First-principles data

Q: What does r²SCAN with half a core hole give for an O atom (of a hydroxyl; neighbours Zn at 2.07 Å (which has 4 O), In at 2.16 Å (5 O), In at 2.20 Å (6 O); H at 0.966 Å; 0.97 Å from the defect) at interstitial H (charge +1; as a hydroxyl; nearest metals Zn at 2.5 Å, Zn at 2.6 Å, In at 2.6 Å, In at 2.6 Å and Zn at 2.8 Å) in amorphous In-Zn oxide (In:Zn = 1:2) (remark: such values missed their lab check; a learned potential made the glass)?
A: The shift of the onset of the O K-edge absorption (relative to the same atom without the defect) is 1.69 eV and the shift of the centroid of the O K-edge absorption (relative to the same atom without the defect) is 1.40 eV.